{"compound": "Ti4PdN2 (titanium palladium nitride)", "space_group": "Cmcm, orthorhombic", "method": "DFT-r2SCAN", "states at the Fermi level [per eV per atom]": 0.58}
{"compound": "La2NpN4", "space_group": "Pbam", "method": "DFT-r2SCAN", "energy of formation [eV per atom]": -1.59}
{"compound": "KAgMnBr6 (potassium silver manganese bromide)", "space_group": "P312, trigonal", "method": "r²SCAN+U+rVV10 shifted to the HSE06 gap", "refractive index at 589 nm (across c)": 1.90, "refractive index at 589 nm (along c)": 1.49}
{"compound": "manganese chromite (MnCr2O4)", "space_group": "Fd-3m, cubic", "method": "DFT-r2SCAN", "mean spins with what they induce (Mn) [μB]": 4.82, "mean spins with what they induce (Cr) [μB]": 2.91}
{"compound": "SrNb4O6 (strontium niobium oxide)", "space_group": "P4/mmm, tetragonal", "method": "DFT-r2SCAN", "mean Bader basin volume (Sr) [Å³]": 17.1, "mean Bader basin volume (Nb) [Å³]": 12.4, "mean Bader basin volume (O) [Å³]": 12.4}
{"compound": "KAmSe4 (potassium americium selenide)", "space_group": "P4/nbm, tetragonal", "method": "r²SCAN+rVV10", "mean Bader basin volume (K) [Å³]": 21.4, "mean Bader basin volume (Am) [Å³]": 20.6, "mean Bader basin volume (Se) [Å³]": 30.2}
{"compound": "C14H10N6", "space_group": "P-1, triclinic", "method": "r²SCAN+rVV10", "mean electron mass [electron masses]": 14.00}
{"compound": "La4BBr5", "space_group": "C2/m, monoclinic", "method": "r²SCAN+rVV10", "plasma frequency [eV]": 1.93, "rms Fermi velocity [×10⁵ m/s]": 3.07, "resistivity times mean free path [×10⁻¹⁶ Ω m²]": 44.1, "lowest plasma frequency [eV]": 0.88, "highest plasma frequency [eV]": 2.99, "resistivity times mean free path along best axis [×10⁻¹⁶ Ω m²]": 19.6}
{"compound": "Ho2Cu(SO4)2(TeO3)2", "space_group": "P-1, triclinic", "method": "r²SCAN+U", "mean Bader charge (Ho) [e]": 2.32, "mean Bader charge (Cu) [e]": 1.27, "mean Bader charge (Te) [e]": 2.43, "mean Bader charge (S) [e]": 4.09, "mean Bader charge (O) [e]": -1.35}
{"compound": "SrPd4Ge12 (strontium palladium germanide)", "space_group": "Im-3, cubic", "method": "DFT-r2SCAN", "electrons per atom (filled shells, Pd 4d)": 9.2, "band centre from the Fermi level (filled shells, Pd 4d) [eV]": -3.78, "electrons per atom (filled shells, Ge 4s)": 1.5, "band centre from the Fermi level (filled shells, Ge 4s) [eV]": -8.10, "electrons per atom (filled shells, Ge 4p)": 2.6, "band centre from the Fermi level (filled shells, Ge 4p) [eV]": -3.02}
{"compound": "LiSc2MgHg4", "space_group": "R-3m", "method": "DFT-r2SCAN", "resistivity times mean free path along worst axis [×10⁻¹⁶ Ω m²]": 15.3}
{"compound": "Nb2Co", "space_group": "I4/mcm", "method": "DFT-r2SCAN", "remark": "metallic, and in good metals electrons carry most of the heat", "electronic thermal conductivity by Wiedemann Franz at 300 K [W/(m K)]": 16, "bulk over shear modulus": 3.13, "longitudinal sound speed [km/s]": 5.83, "transverse sound speed [km/s]": 2.76, "mean sound speed [km/s]": 3.10, "Debye temperature [K]": 372, "minimum lattice thermal conductivity [W/(m K)]": 1.0}
{"compound": "intermetallic HfIn3", "space_group": "I4/mmm, tetragonal", "method": "DFT-r2SCAN", "mean Bader basin volume (Hf) [Å³]": 18.0, "mean Bader basin volume (In) [Å³]": 23.4}
{"compound": "PbCrF5 (lead chromium fluoride)", "space_group": "C2/c, monoclinic", "method": "r²SCAN+U", "hole mass (at 2° from the normal to the bc plane) [m_e]": 3.0, "hole mass (along b) [m_e]": 11, "hole mass (at 2° from c) [m_e]": 35}
{"compound": "Hf3Zr2As2 (hafnium zirconium arsenide)", "space_group": "C2/m, monoclinic", "method": "DFT-r2SCAN", "interband ε2 (3 eV)": 13, "interband ε2 (5 eV)": 10}
{"compound": "TiCr2Mn3", "space_group": "P4/mmm", "method": "DFT-r2SCAN", "reflectance (450 nm) [%]": 41, "reflectance (550 nm) [%]": 40, "reflectance (633 nm) [%]": 42, "reflectance (650 nm) [%]": 42}